## CuAu-type NbIr, Na incorporated on the Ir sublattice (Na(Ir)), sublattice concentration 1/16
SOGGA results
remark: doubtful: it includes the strain energy of another functional's geometry
substitution energy: 3.86 eV

## tetragonal WRuCo2 (P4/mmm), neutral vacant Ru site (Va(Ru)), calculated in a cell of 32 atoms
PBEsol results
average DOS within approximately ±0.4 eV of the Fermi level: 0.900 states/eV per atom